Ca4PdZn in P4/mmm | hybrid DFT (HSE06) | theoretical band gap: 0.00 eV